Ti3STe5 (P3m1) was studied in BEEF-vdW, where its average DOS within approximately ±0.2 eV of the Fermi level equals 0.493 states/eV per atom.
Within PBEsol, In5N3As2 (I4/mmm) (at 12 GPa) is found to have an average DOS within approximately ±0.2 eV of the Fermi level of 0.252 states/eV per atom.
FeRh2Al3 (P4/mmm) was studied in HSE06, where its average DOS within approximately ±0.2 eV of the Fermi level equals 0.157 states/eV per atom.
BaPbRhGe2 (I4mm) was studied in r²SCAN+rVV10, where its average DOS within approximately ±0.2 eV of the Fermi level equals 0.351 states/eV per atom.
Within LDA, ordered Pd2Ge0.5Si0.5 (P4/mmm) is found to have an average DOS within approximately ±0.2 eV of the Fermi level of 0.334 states/eV per atom.
Mo4NiGaC2 (P-6m2) was studied in r2SCAN, where its average DOS within approximately ±0.2 eV of the Fermi level equals 0.776 states/eV per atom.
Sr2Zn3Ga4Sn (P-4m2) was studied in AM05, where its average DOS within approximately ±0.2 eV of the Fermi level equals 0.347 states/eV per atom.
Within LAK, MoPtTe4 (P-6m2) is found to have an average DOS within approximately ±0.2 eV of the Fermi level of 0.426 states/eV per atom.
Ru7Al3 (C2/m) (pressure: 2 GPa) was studied in r2SCAN, where its average DOS within approximately ±0.2 eV of the Fermi level equals 0.708 states/eV per atom.
Within rVV10, TiMoSe4 (Cm) is found to have an average DOS within approximately ±0.2 eV of the Fermi level of 0.663 states/eV per atom.
Within v2-sregTM, La2NiCu (Amm2) is found to have an average DOS within approximately ±0.2 eV of the Fermi level of 1.009 states/eV per atom and an average electron speed at the Fermi level of 3.047 10⁵ m/s.
Within vdW-DF-cx, CaLa2IrO6 (R-3) (fixed CaLa2CoO6 cell) is found to have an average DOS within approximately ±0.2 eV of the Fermi level of 0.497 states/eV per atom, an electron spin polarization in an energy window around EF of -73.28 % and a maximum spin magnetic moment on a single atom of 0.557 Bohr magnetons.
L11 PtCu (R-3m) (+0.8% biaxial strain in the (10-10) plane) was studied in PBEsol, where its average DOS within approximately ±0.2 eV of the Fermi level equals 0.422 states/eV per atom, its average electron speed at the Fermi level equals 7.449 10⁵ m/s, its total energy per atom referenced to zero strain equals 1.851 meV per atom and its mean biaxial stress (tension positive) equals 2.920 GPa.
Co4Pd (R-3m) was studied in r2SCAN, where its average DOS within approximately ±0.2 eV of the Fermi level equals 0.781 states/eV per atom, its electron spin polarization in an energy window around EF equals -63.85 % and its maximum spin magnetic moment on a single atom equals 2.002 Bohr magnetons.
Within r2SCAN, PbFe2ZrO6 (R32) (on the lattice of PbAl2ZrO6) is found to have an average DOS within approximately ±0.2 eV of the Fermi level of 0.355 states/eV per atom, an electron spin polarization in an energy window around EF of -30.42 % and a maximum spin magnetic moment on a single atom of 3.669 Bohr magnetons.
Within r2SCAN, SiMnSe4 (C2/m) (fixed TiMnSe4 cell) is found to have an average DOS within approximately ±0.2 eV of the Fermi level of 0.114 states/eV per atom, an electron spin polarization in an energy window around EF of 25.51 % and a maximum spin magnetic moment on a single atom of 3.283 Bohr magnetons.